Calculated properties

| crystal | case | theory | remark | result |
|---|---|---|---|---|
| Sc2O3 glass | Sn atom occupying a Sc site (Sn_Sc), site-mean value, EF = 0 eV relative to the VBM, reservoirs gray Sn (α phase) and close-packed hexagonal Sc | r2SCAN | the same calculation in HSE06 failed its lab check; a learned potential made the glass | formation energy (charge +1) 3.49 eV; formation energy (charge 0) 6.91 eV; formation energy (charge -1) 9.33 eV |
| La2O3 glass | H atom occupying an O site (H_O), average over sites, Fermi level at the valence band maximum, referenced to the H2 and O2 molecules | r2SCAN | the same calculation in HSE06 failed its lab check; a learned potential made the glass | formation energy (charge +1) 1.92 eV; formation energy (charge 0) 5.35 eV; formation energy (charge -1) 8.65 eV |
| ZnSnO3 glass | Si atom occupying a Zn site (Si_Zn), site-averaged, EF at the VBM, chemical potentials referenced to elemental Si and hcp Zn | r2SCAN | the same calculation in HSE06 failed its lab check; a learned potential made the glass | formation energy (charge +2) -5.56 eV |
| SiO2 glass | Nb atom occupying a Si site (Nb_Si), average over sites, Fermi level at the valence band maximum, μ_Nb from bcc Nb and μ_Si from elemental Si | r2SCAN | the same calculation in HSE06 failed its lab check; a learned potential made the glass | formation energy (charge +1) -1.07 eV; formation energy (charge 0) 2.35 eV; formation energy (charge -1) 7.77 eV |
| Al2MgO4 glass | F atom occupying an O site (F_O), average over sites, Fermi level at the valence band maximum, referenced to the F2 and O2 molecules | r2SCAN | the same calculation in HSE06 failed its lab check; a learned potential made the glass | formation energy (charge +1) -2.27 eV; formation energy (charge 0) 1.96 eV; formation energy (charge -1) 5.50 eV |
| amorphous Ga2O3 | F on O's site, mean over sites, Fermi level at the valence band's top, against F2 molecules and O2 molecules | HSE06 | this method failed its lab check; a learned potential made the glass | formation energy (charge +1) -3.33 eV; formation energy (charge -1) 4.81 eV |
| HfSiO4 glass | missing O atom (v_O), mean of the individual site values, EF at the valence band top, Δμ = 0 relative to the O2 molecule | r2SCAN | the same calculation in HSE06 failed its lab check; a learned potential made the glass | formation energy (charge +2) 0.23 eV; formation energy (charge +1) 3.46 eV; formation energy (charge 0) 5.60 eV; formation energy (charge -1) 10.16 eV; formation energy (charge -2) 14.73 eV |
| Ta2O5 glass | C atom occupying a Ta site (C_Ta), mean over sites, Fermi level at the valence band's top, against graphite and bcc Ta | r2SCAN | the same calculation in HSE06 failed its lab check; a learned potential made the glass | formation energy (charge 0) 8.34 eV; formation energy (charge -1) 8.81 eV; formation energy (charge -2) 12.73 eV; formation energy (charge -3) 16.22 eV |